First-principles data

SCAN predicts that RbKPtCl6 (F-43m) has a hole conductivity effective mass (directional harmonic mean) of 2.643 m0.